- (110) tetragonal GaO4Rh surface in I41md, tetragonal, 11.2 Å slab: HISS ionization energy 8.75 eV
- (010) monoclinic SSe3Sr4 surface in P2/c, monoclinic, 8.7 Å slab: DFT-PBEsol ionization energy 4.24 eV
- (001) monoclinic La2O6SnSr surface in P21/c, monoclinic, 12.0 Å slab: r²SCAN+D3(BJ) ionization energy 5.15 eV
- LaBiO2Se in P21/m, (110) surface, 10.3 Å film: HSE12s ionization energy 5.57 eV
- (110) orthorhombic MgSe2Zn surface in Pna21, orthorhombic, 10.7 Å slab: r²SCAN+rVV10 ionization energy 5.91 eV
- (100) tetragonal InKTe2 surface in I4/mcm, tetragonal, 12.8 Å slab: HISS+SOC ionization energy 5.91 eV
- MgCdZn3Te5 in Cm, (010) surface, 8.8 Å film: DFT (r2SCAN) ionization energy 5.61 eV
- (110) tetragonal GeTe2 surface in I-42d, tetragonal, 10.3 Å slab: DFT (LDA) ionization energy 5.24 eV
- (010) monoclinic Pb3Se4Sn surface in C2/m, monoclinic, 10.7 Å slab: hybrid DFT (HSE06) ionization energy 4.48 eV
- (001) orthorhombic AsScSe surface in Pnma, orthorhombic, 9.0 Å slab: TASK ionization energy 4.61 eV
- Ba2AuO2Br in R-3m, (11-20) surface, 6.4 Å film: DFT-PBEsol ionization energy 3.51 eV
- (100) tetragonal Bi2Ca2SSr2 surface in I4/mmm, tetragonal, 12.9 Å slab: HSE12 ionization energy 3.35 eV
- (100) orthorhombic HfMoO4 surface in Cmmm, orthorhombic, 6.7 Å slab: hybrid DFT (HSE06) ionization energy 5.67 eV
- Fr4RbBr5 in Immm, (001) surface, 12.8 Å film: r²SCAN+rVV10 ionization energy 5.66 eV
- (100) tetragonal FrK2NbO4 surface in I-42m, tetragonal, 9.7 Å slab: DFT-PBEsol ionization energy 5.43 eV
- (100) tetragonal Cl2Rb surface in I4/mmm, tetragonal, 6.7 Å slab: hybrid DFT (HSE06) ionization energy 6.01 eV
- (11-20) hexagonal N2S2SiV2 surface in P-6m2, hexagonal, 6.0 Å slab: DFT (r2SCAN) ionization energy 5.66 eV
- (110) cubic CaO6Ra2Se surface in Fm-3m, cubic, 5.9 Å slab: DFT (r2SCAN) ionization energy 4.73 eV
- (100) orthorhombic O2Sr surface in Immm, orthorhombic, 10.5 Å slab: DFT (r2SCAN) ionization energy 3.36 eV
- (11-20) rhombohedral CdInSSb surface in R3m, rhombohedral, 8.8 Å slab: HSEsol ionization energy 5.52 eV
- (11-20) hexagonal AgBa2LiP2 surface in P-6m2, hexagonal, 6.7 Å slab: WC ionization energy 2.81 eV
- (010) orthorhombic O3SiZn surface in Pnc2, orthorhombic, 10.8 Å slab: DFT-PBEsol ionization energy 6.82 eV
- (001) ClNa surface, 8.4 Å slab: MS2 ionization energy 6.81 eV; vs experiment: ClNa (Fm-3m): ionisation energy 8.54 eV (photoelectric threshold)
- (100) orthorhombic HgTe2Zn surface in Pna21, orthorhombic, 11.5 Å slab: DFT-PBEsol ionization energy 5.04 eV
- (101) tetragonal Br2Cl4K2S surface in I4/m, tetragonal, 22.7 Å slab: PBEsol+D3(BJ) ionization energy 6.18 eV
- Sc2Te3 in Immm, (010) surface, 8.7 Å film: hybrid DFT (HSE06) ionization energy 5.50 eV
- (100) tetragonal CLi2N2 surface in I4/mmm, tetragonal, 7.3 Å slab: DFT (LDA) ionization energy 5.19 eV
- (010) orthorhombic CdMgS2 surface in Pna21, orthorhombic, 12.2 Å slab: hybrid DFT (HSE06) ionization energy 7.01 eV
- (10-10) trigonal Se3Sn2Sr surface in P-3m1, trigonal, 3.7 Å slab: DFT (r2SCAN) ionization energy 4.81 eV
- (100) orthorhombic Ba2MgP2 surface in Cmc21, orthorhombic, 8.9 Å slab: WC ionization energy 2.68 eV
- (010) monoclinic BaNb2O6 surface in C2/m, monoclinic, 7.8 Å slab: hybrid DFT (HSE06) ionization energy 7.15 eV
- (010) orthorhombic Hg2MgTe3 surface in Imm2, orthorhombic, 13.8 Å slab: hybrid DFT (HSE06) ionization energy 5.75 eV